second transition state in the aqueous cleavage of the Ge-O bond of GeH(GeH3)2-OH (a cluster model of germanium) by F⁻, 3 further explicit waters, etchant at 1 mol/L, associative path; at this point: Ge-O breaks and 2 H transfers | B3LYP-D4/C-PCM | r(Ge–O_leaving) 2.556 Å | imaginary frequency (absolute value) 821 1/cm